Simulation summary

Formula & Case & Method & Remark & Adatom binding energy E_b, free-atom reference (positive = bound) [eV] \\
\hline
single W adatom on α-cristobalite SiO2(101) with 4.9 Si-CH3 per nm² & unreacted adsorbed state & HSE06+D3(BJ)//r²SCAN+rVV10 & the same calculation in r2SCAN+rVV10 missed its lab check; rests on an intact structure that is metastable against reacting with the surface & 0.44 \\
a single Al adatom on bare Si(100), with buckled dimers (p(2×2)) & unreacted with the surface & rev-vdW-DF2 & the same calculation in r2SCAN+rVV10 missed its lab check & 2.94 \\
single In adatom on the adsorbate-free Ti-terminated TiN(111) face & unreacted adsorbed state & r²SCAN+rVV10 & this method missed its lab check; the slab's magnetism may be an artefact & 3.27 \\
single Pd adatom on uncoated GaN(10-10) & unreacted adsorbed state & r²SCAN+rVV10 & this method missed its lab check & 2.95 \\
lone rhodium adatom on otherwise adsorbate-free β-Si3N4(0001) & unreacted adsorbed state & r²SCAN+rVV10 & this method missed its lab check; the surface is metastable, as it has a lower form & 5.04 \\
single Cu adatom on hydroxylated α-Al2O3(0001), with 15.3 bridging OH per nm² & unreacted adsorbed state & rev-vdW-DF2 & the same calculation in r2SCAN+rVV10 missed its lab check & 0.85 \\
a single Ir adatom on bare MgO(100) & unreacted with the surface & PBEsol & the same calculation in r2SCAN+rVV10 missed its lab check & 2.41 \\
single In adatom on a free monolayer of MoS2, with one top S in 16 missing & unreacted adsorbed state & r²SCAN+rVV10 & this method missed its lab check & 2.63 \\